reduced-density amorphous InGaZnO4 (ρ = 5.53 g cm⁻³), Zn atom (bonded to 4 O; to 5 O without the defect; 3.63 Å from the defect) at an O vacancy holding one H (charge +1; as H on metal; the missing O was bonded to 2 In and 1 Ga; nearest metals In at 2.0 Å, In at 2.2 Å, Ga at 2.9 Å, Ga at 3.1 Å and Zn at 3.2 Å); LAK on r²SCAN geometries (remark: such values missed their lab check; a learned potential made the glass); quadrupole coupling C_Q of ⁶⁷Zn: -21.0 MHz